Within r²SCAN+U, LuNi₇O₈ (space group I4/mmm, tetragonal) is found to have a magnetic moment of 0.00 μB/atom.

Cr₂VO₆ (space group P4₂/mnm, tetragonal) was studied in r²SCAN+U, where its crystal density equals 4.81 g/cc and its density of states at the Fermi level equals 0.16 per eV per atom.

low-temperature Co₃Sn₂ was studied in r²SCAN (remark: the magnetic order is undecided), where its largest atom-resolved magnetic moment equals 1.64 μB, its μ_0M_s equals 0.64 T, its magnitude of the spin polarisation of the Fermi-level density of states equals 52 % and its FM stabilisation energy against the most favourable competing order equals 3 meV per magnetic atom.

CsClO4 (space group Pnma) was studied in the RPA on two polymorphs, where its change in the energy above the starting phase on going from DFT to RPA equals 0.0 meV/atom and its E_RPA − E_RPA(start) equals 0.0 meV/atom.

Within HSE, RbLiGa₂Te₄ (space group P3₁, trigonal) is found to have a calculated E_gap of 2.18 eV.

Within r²SCANh, Al₂WO₆ (space group P3̄1m, trigonal) is found to have a calculated lowest direct bandgap of 4.12 eV, a crystal density of 6.68 g/cc and a decomposition energy ΔEd (compound minus competing phases) of 39 meV/atom.

the (100) Rb₃NbTe₄ surface (space group I4̄3m, cubic) was studied in r²SCAN+rVV10, where its surface formation energy equals 0.25 J/m².

AlGe5Bi2 (space group Pmm2) was studied in r²SCAN+rVV10, where its E_form equals 0.06 eV atom⁻¹.

Ba₁₂Fe₁₄O₃₃ (space group I4̄, tetragonal) was studied in r²SCAN+U, where its calculated E_gap equals 2.01 eV.

Mn₃CAs (space group P4̄m2, tetragonal) was studied in r²SCAN, where its atomic volume equals 13.5 A^3/atom.

Within r²SCAN+rVV10, MgTe (magnesium telluride) (space group Pm3̄n, cubic) is found to have a calculated E_gap of 2.68 eV. In the lab, MgTe (phase not stated) shows a band gap of 3.49 eV.

ScPt₄Al (space group P4/mmm, tetragonal) was studied in r²SCAN, where its crystal density equals 15.43 g/cc, its decomposition energy ΔEd (compound minus competing phases) equals -6 meV/atom and its density of states at the Fermi level equals 0.18 per eV per atom.

Within r²SCAN+rVV10, Mg₂Ti(CN₂)N₂ (space group Pm, monoclinic) is found to have a crystal density of 3.37 g/cc, a decomposition energy ΔEd (compound minus competing phases) of 70 meV/atom and a cohesive energy Ec of 5.57 eV atom⁻¹.

NiAl₃O₄(OH)₄ (space group P1̄, triclinic) was studied in r²SCAN, where its E_form equals -2.13 eV atom⁻¹.

A (100)-oriented surface of Mo₂O₃ (molybdenum(III) oxide) (space group Pbcn, orthorhombic) was studied in r²SCAN+U, where its valence band maximum below the vacuum level equals 4.07 eV.

Within r²SCAN, Cu₄ZnO₃ (space group P2₁/c, monoclinic) is found to have a magnetic moment of 0.00 μB/atom.

Within r²SCAN+rVV10, Hg2ZnS3 (space group P42/mmc) is found to have a crystal density of 6.64 g/cc, a decomposition energy ΔEd (compound minus competing phases) of 153 meV/atom, a cohesive energy Ec of 2.40 eV atom⁻¹ and a density of states at the Fermi level of 0.01 per eV per atom.

Sc₃Co₃Ga₂Sn (space group P6̄2m, hexagonal) was studied in r²SCAN (remark: the magnetic order is undecided), where its largest atom-resolved magnetic moment equals 1.57 μB, its μ_0M_s equals 0.00 T, its magnitude of the spin polarisation of the Fermi-level density of states equals 0.00 % and its FM stabilisation energy against the most favourable competing order equals -12.4 meV per magnetic atom.

Within r²SCAN, SrRu2O4 (space group I41/amd) is found to have a calculated lowest direct bandgap of 0.59 eV.

Sr(CF₄)₆(PF₆)₂ (space group R3̄, rhombohedral) was studied in a learned potential, harmonic, on a structure that the potential relaxed and DFT didn't, where its wavenumber of the lowest-lying q = 0 optical phonon computed with an ML potential (negative for an unstable mode) equals 11 1/cm, its highest zone-centre mode wavenumber from an ML force field neglecting LO/TO splitting equals 1356 1/cm, its lowest vibrational wavenumber among modes that double the unit cell (machine-learned force field, negative when imaginary) equals 12 1/cm, its imaginary soft-mode frequency from an ML potential (most negative value, 0 if none) equals 0 1/cm, its highest phonon wavenumber calculated with a machine-learning force field equals 1363 1/cm and its mean phonon frequency ⟨ω⟩ (MLIP) equals 489 1/cm.

Within r²SCAN+U, NiCr₂ZrO₆ (space group Pc, monoclinic) is found to have a magnetic moment of 0.10 μB/atom.

Within r²SCAN, BaFeN2 (space group Cmce) is found to have an E_form of -0.58 eV atom⁻¹.

Within r²SCAN, V2Mn3Ge (space group P-3m1) is found to have an E_form of -0.28 eV atom⁻¹.

RhIn₂ (space group Fm3̄m, cubic) was studied in the RPA on formation and cohesion (on r²SCAN's orbitals) (remark: from fcc In), where its formation energy from exact exchange plus RPA correlation (EXX+RPA) equals -0.34 eV atom⁻¹.